ordered Zr0.5Ti0.5O2 (I4_1/a, no. 88) by SevenNet-l3i5 (machine-learned potential) => volume 11.1 Å³ per atom
(110) AgSe surface (F-43m, no. 216), thickness t = 4.2 Å by MACE-MPA-0 (machine-learned potential) => surface energy 0.19 J/m²